{"formula": "the reactant complex of the gas-phase ligand exchange Nb(CH3)3Cl2 + Zn(C2H5)2 → Nb(C2H5)(CH3)3Cl + Zn(C2H5)Cl", "case": "singlet", "xc": "PBE0-D3(BJ)//ωB97X-D3(BJ)", "remark": "not checked against measurements", "enthalpy at 298 K relative to the separated reactants [kJ/mol]": -20.6}
{"formula": "complex formed between Al(CH3)2Cl and GeH3 prior to the gas-phase abstraction yielding Al(CH3)2 and GeH3Cl", "case": "doublet", "xc": "PBE0-D3(BJ)//ωB97X-D3(BJ)", "remark": "not checked against measurements", "enthalpy at 298 K relative to the separated reactants [kJ/mol]": -35.5}